First-principles data

r²SCAN+rVV10 run on chlorine-covered (111) surface of silicon, reaction GeH4(g) + Cl* → GeH3* + HCl(g) (exchange with a surface group; the two bonds swap partners) at a surface Si atom, calculated in a cell of 1.15 square nanometers (remark: not checked against measurements) finished: adsorption energy before reaction (negative if bound) = -0.14 eV, reaction energy (from the separated reactants to the separated products) = 0.52 eV, reaction energy (from the separated reactants to the adsorbed products, before desorption) = 0.34 eV, desorption energy of the gaseous product = 0.18 eV
rev-vdW-DF2//r²SCAN+rVV10 run on 2×1-reconstructed Ge(001), otherwise H-terminated, reaction SiH2Cl2(g) → SiH2Cl* + Cl* (dissociative adsorption; SiH2Cl goes to the Ge atom and Cl to the Si atom) at the two atoms of one dimer (bare Ge and bare Si), cell cross-section 2.56 nm² parallel to the surface (remark: not checked against measurements) finished: adsorption energy before reaction (negative if bound) = -0.35 eV, reaction energy (from the separated reactants to the product) = -1.71 eV
rev-vdW-DF2//r²SCAN+rVV10 run on adsorbate-free Rh(111), reaction Hf(NMe2)4 → Hf(NMe2)3* + NMe2* (dissociative adsorption), cell cross-section 0.99 nm² parallel to the surface (remark: not checked against measurements; its electronic state is in doubt; r2SCAN+rVV10's magnetism here may be an artefact) finished: adsorption energy before reaction (negative if bound) = -3.27 eV, reaction energy (from the separated reactants to the product) = -2.59 eV, reaction energy (from the separated reactants to the product, at the best site found) = -3.23 eV
RPBE//r²SCAN+rVV10 run on α-cristobalite SiO2(101) surface with 4.9 single silanols/nm², etch step (*O)3ZrF + H2O(g) → (*O)2ZrF(OH)···*OH (H2O adding across the Zr-O back bond; Zr in place of the reacting Si atom), computational cell spanning 1.63 nm² in the surface plane (remark: not checked against measurements) finished: adsorption energy before reaction (negative if bound) = -0.47 eV, reaction energy (from the separated reactants to the product) = 0.22 eV, reaction energy (from the separated reactants to the product, at the best site found) = -0.17 eV
rev-vdW-DF2//r²SCAN+rVV10 run on amorphous HfO2 surface with an OH density of 6.7 nm⁻², reaction O-H* + HfCl4 → O-HfCl3* + HCl (first ligand exchange), cell cross-section 1.19 nm² parallel to the surface (remark: not checked against measurements; one patch of a glass that a learned potential made) finished: adsorption energy before reaction (negative if bound) = -2.37 eV, reaction energy (from the separated reactants to the separated products) = -1.23 eV, reaction energy (from the separated reactants to the adsorbed products, before desorption) = -1.53 eV, desorption energy of the gaseous product = 0.30 eV
ωB97M-V//r²SCAN+rVV10 run on ZnO(10-10) (wurtzite, P6_3mc, bare surface), ligand transfer O* + SF4 → O-SF3* + F*, which hands F to a top Zn atom (originally bonded to 3 O), simulation cell with a 1.34 nm² cross-section parallel to the surface (remark: not checked against measurements) finished: adsorption energy before reaction (negative if bound) = -1.30 eV, reaction energy (from the separated reactants to the product) = -1.47 eV
HSE06-D3(BJ)//r²SCAN+rVV10 run on H-covered Ge(100)-(2×1) at 1 ML (one H per dimer atom), reaction Ge-H* + SiMe3(NMe2) → Ge-SiMe3* + HNMe2 (ligand exchange on a hydrogen-ended surface), cell cross-section 1.28 nm² parallel to the surface (remark: not checked against measurements) finished: adsorption energy before reaction (negative if bound) = -0.59 eV, reaction energy (from the separated reactants to the separated products) = -0.34 eV, reaction energy (from the separated reactants to the adsorbed products, before desorption) = -0.69 eV, desorption energy of the gaseous product = 0.35 eV
HSE06-D3(BJ)//r²SCAN+rVV10 run on β-Si3N4(0001), surface coverage 6.0 NH2 nm⁻² and 6.0 NH nm⁻², reaction N-H* + Si(nPr)Cl3 → N-Si(nPr)Cl2* + HCl (first ligand exchange), cell cross-section 1.50 nm² parallel to the surface (remark: not checked against measurements) finished: adsorption energy before reaction (negative if bound) = -0.62 eV, reaction energy (from the separated reactants to the separated products, at the best site found) = -0.40 eV